C$_{24}$H$_{12}$B$_{2}$N$_{4}$O$_{4}$ (P-1, #2)
functional: r2SCAN+rVV10
C 2p electron count per atom (filled states): 2.7
occupied C 2p band centre relative to the VBM: -5.02 eV
H 1s electron count per atom (filled states): 0.7
occupied H 1s band centre relative to the VBM: -5.74 eV
B 2p electron count per atom (filled states): 1.5
occupied B 2p band centre relative to the VBM: -4.72 eV

C$_{10}$H$_{8}$ClCuN$_{2}$S (P-1, #2)
functional: r2SCAN+rVV10
N 2p electron count per atom (filled states): 2.9
occupied N 2p band centre relative to the VBM: -6.40 eV
H 1s electron count per atom (filled states): 0.6
occupied H 1s band centre relative to the VBM: -7.22 eV
Cu 3d electron count per atom (filled states): 9.7
occupied Cu 3d band centre relative to the VBM: -0.88 eV

CrMnPtZn (F-43m)
functional: r2SCAN
Cr 3d electron count per atom (filled states): 5.1
band center ε_3d − E$_{F}$ of occupied Cr states: -2.46 eV
Mn 3d electron count per atom (filled states): 5.5
band center ε_3d − E$_{F}$ of occupied Mn states: -3.32 eV
Pt 5d electron count per atom (filled states): 9.2
band center ε_5d − E$_{F}$ of occupied Pt states: -4.01 eV

CH$_{3}$NH$_{3}$InI$_{3}$ (Pm, #6)
functional: r2SCAN+rVV10
N 2p electron count per atom (filled states): 3.6
band center ε_2p − E$_{F}$ of occupied N states: -10.01 eV
H 1s electron count per atom (filled states): 0.5
band center ε_1s − E$_{F}$ of occupied H states: -7.86 eV
In 5s electron count per atom (filled states): 1.4
band center ε_5s − E$_{F}$ of occupied In states: -4.78 eV

GaCo$_{3}$La$_{6}$ (P2$_{1}$/m, #11)
functional: r2SCAN
La 5d electron count per atom (filled states): 2.3
band center ε_5d − E$_{F}$ of occupied La states: -1.60 eV
La 4f electron count per atom (filled states): 0.2
band center ε_4f − E$_{F}$ of occupied La states: -1.27 eV
Co 3d electron count per atom (filled states): 8.0
band center ε_3d − E$_{F}$ of occupied Co states: -1.49 eV

hohmannite (Fe$_{2}$O(SO$_{4}$)$_{2}$·8H$_{2}$O) (P-1, #2)
functional: r2SCAN+U+rVV10
Fe 3d electron count per atom (filled states): 5.6
occupied Fe 3d band centre relative to the VBM: -5.29 eV
H 1s electron count per atom (filled states): 0.4
occupied H 1s band centre relative to the VBM: -6.68 eV
S 3p electron count per atom (filled states): 1.2
occupied S 3p band centre relative to the VBM: -6.08 eV

Ta$_{2}$CaTl$_{2}$O$_{7}$ (C2/m, #12)
functional: r2SCAN+rVV10
O 2p electron count per atom (filled states): 5.0
occupied O 2p band centre relative to the VBM: -2.92 eV

CH3NH3C4H5O6 (P1)
functional: r2SCAN+rVV10
C 2p electron count per atom (filled states): 2.4
occupied C 2p band centre relative to the VBM: -5.54 eV
H 1s electron count per atom (filled states): 0.5
occupied H 1s band centre relative to the VBM: -5.83 eV
O 2p electron count per atom (filled states): 4.7
occupied O 2p band centre relative to the VBM: -3.49 eV

PtPd$_{2}$Ge (Fmmm, #69)
functional: r2SCAN
Pd 4d electron count per atom (filled states): 9.3
band center ε_4d − E$_{F}$ of occupied Pd states: -3.07 eV
Pt 5d electron count per atom (filled states): 9.1
band center ε_5d − E$_{F}$ of occupied Pt states: -3.33 eV
Ge 4s electron count per atom (filled states): 1.5
band center ε_4s − E$_{F}$ of occupied Ge states: -9.22 eV

La2CoSn4 (Amm2)
functional: r2SCAN
La 5d electron count per atom (filled states): 2.2
band center ε_5d − E$_{F}$ of occupied La states: -2.06 eV
La 4f electron count per atom (filled states): 0.1
band center ε_4f − E$_{F}$ of occupied La states: -1.37 eV
Co 3d electron count per atom (filled states): 7.9
band center ε_3d − E$_{F}$ of occupied Co states: -1.98 eV

Ga$_{2}$RaI$_{8}$ (C2/m, #12)
functional: r2SCAN+rVV10
Ga 4s electron count per atom (filled states): 1.1
occupied Ga 4s band centre relative to the VBM: -6.83 eV
Ga 4p electron count per atom (filled states): 1.8
I 5p electron count per atom (filled states): 5.3
occupied I 5p band centre relative to the VBM: -1.32 eV

Sn$_{2}$GaAu$_{7}$Sb$_{2}$ (I4/mmm, #139)
functional: r2SCAN
Sn 5s electron count per atom (filled states): 1.7
band center ε_5s − E$_{F}$ of occupied Sn states: -7.34 eV
Sn 5p electron count per atom (filled states): 2.6
band center ε_5p − E$_{F}$ of occupied Sn states: -3.24 eV
Sb 5s electron count per atom (filled states): 1.9
band center ε_5s − E$_{F}$ of occupied Sb states: -9.26 eV